DFT results

With SCAN, we obtain for tetragonal ordered Mg0.5Zn0.5S in #115 ((001) biaxial strain, ε = +1.5%) a strain energy of 2.409 meV per atom and an average in-plane normal stress (+ tensile, − compressive) of 1.229 GPa.